According to HSE, rhombohedral NaGaSn2Cl6 in R3 has a theoretical direct band gap of 4.19 eV, a theoretical E_gap with SO coupling of 3.94 eV and a theoretical lowest direct energy gap with spin–orbit effects of 4.15 eV. At the HSE level, trigonal C8H5F3N2 in P32 shows a theoretical direct band gap of 4.17 eV and a theoretical E_gap with SO coupling of 4.17 eV.